DFT results

Q: What does ωB97M-V/SMD//B3LYP-D4 with no outer waters give for aqueous [Cr(C10H12N2O8)]⁻ (distorted octahedral, quartet, ligand bound by 2 amine N and 4 carboxyl O; ligand, in any protonation state: ethylenediaminetetraacetate)?
A: The IAO charge on Cr is 1.41 e, the intrinsic atomic orbital charge on the ethylenediaminetetraacetate ligand is -2.42 e and the electron spin population at the chromium centre is 2.95.